Simulation summary

Compound  Space group  System  Method  Remark  Result
Co3Ni  P-6m2  Fe replacing Co (next to 9 Co and 3 Ni), 3.7% Fe-doped  DFT-PBEsol  -  lattice constant a 2.455 Å; lattice constant c 7.960 Å; mean distance from the doped site to its 12 nearest neighbours 2.459 Å; change in volume per atom 0.301 %
Cs2HfCl4Br2  C2/m  (100) surface, 12.7 Å film  DFT-r2SCAN  -  electron affinity 2.17 eV
GaAlS2Se  Cm  -  MS-PBEl  doubtful  electron effective mass 0.28 m_e
Nb3Co4Ge4  Immm  -  DFT-r2SCAN  -  density 8.837 g/cm³; mean distance to the nearest neighbour 2.421 Å; lattice constant a 3.762 Å; lattice constant b 6.469 Å; lattice constant c 12.43 Å; mean distance from Nb to its 6 nearest neighbours 2.730 Å
Au3Al2 (10-11)  R-3m  10.5 Å thick film  HISS  -  density of states within about 0.2 eV of the Fermi level 0.270 states/eV per atom
NbNiCuAl  I-4m2  -  MACE-MPA-0 (machine-learned potential)  -  longitudinal speed of sound in a polycrystal 5.825 km/s; transverse speed of sound in a polycrystal 2.735 km/s; elastic Debye temperature 382.3 K
Hf3Rh2Al3  P-62m  In replacing Al, sublattice concentration 1/9  DFT-r2SCAN  -  lattice constant a 7.165 Å; lattice constant c 3.263 Å; mean distance from the doped site to its 12 nearest neighbours 3.057 Å; change in volume per atom 1.010 %
Hf4ZrC4N  R3m  neutral interstitial N, supercell size: 40 atoms  r2SCAN+SOC  -  density of states within about 0.4 eV of the Fermi level 0.136 states/eV per atom
Mo2C  P-31m  Pb replacing Mo, sublattice concentration 1/18  DFT-r2SCAN  -  density of states within about 0.4 eV of the Fermi level 0.572 states/eV per atom
Ni3Cu7 (010)  C2/m  5.3 Å thick film  DFT-PBEsol  -  surface energy 2.16 J/m2
KNbO3  Amm2  H replacing O (6-fold site), sublattice concentration 1/18  DFT-r2SCAN  -  lattice constant a 3.984 Å; lattice constant b 5.680 Å; lattice constant c 5.681 Å; mean distance from the doped site to its nearest neighbour 2.185 Å; change in volume per atom -1.214 %
ZrPtGa  P-62c  Y replacing Zr, sublattice concentration 1/12  DFT-PBEsol  -  substitution energy -0.09 eV
Ta6GeSe11  P3  far pair  r2SCAN+D3(BJ)  -  density of states within about 0.4 eV of the Fermi level 0.623 states/eV per atom; interaction energy of the pair (negative for attraction) 0.055 eV
YCo2Zn  R3m  neutral vacant Zn site, 32-atom simulation cell, with respect to the elemental phases  SevenNet-l3i5 (machine-learned potential)  -  formation energy 1.33 eV
La2Ni4AlP3  P-4m2  neutral La vacancy, 30-atom cell  DFT (LDA)  -  density of states within about 0.4 eV of the Fermi level 0.608 states/eV per atom
Zn2AlTe4  P-42m  -  DFT (LDA)  -  density of states within about 0.4 eV of the Fermi level 0.510 states/eV per atom
Ba4Ca8Al3Pb  Cm  -  DFT-r2SCAN  -  density 2.982 g/cm³; mean distance to the nearest neighbour 3.325 Å; lattice constant a 10.68 Å; lattice constant b 18.11 Å; lattice constant c 7.180 Å; β of the conventional cell 111.8 °
YHBrI  P6_3mc  freestanding sheet, layer count 2  rVV10  doubtful  electron affinity 2.88 eV
Ti2CF2  P-3m1  -  r2SCAN+D3(BJ)  -  density of states within about 0.4 eV of the Fermi level 0.335 states/eV per atom
Hf3Zr3CN5  Pmm2  neutral O at an interstitial site, 24-atom simulation cell, with respect to the elemental phases  DFT-PBEsol  -  formation energy 0.09 eV
NbNi8 (100)  I4/mmm  15.0 Å thick film  DFT-HSE06  doubtful  work function 4.40 eV
RuAl2  I4/mmm  Ag replacing Al, sublattice concentration 1/18  DFT (LDA)  -  theoretical gap between filled and empty levels 0.000 eV
Ti4Nb2Mo  -  (001)-oriented slab, t_film ≈ 12 Å, surface ∥ parent {11-20}_hex, Cr replacing the outermost Nb  DFT-r2SCAN  -  work function 4.21 eV
KTlCu2Cl4  I222  -  DFT-HSE06  -  theoretical smallest direct gap 4.124 eV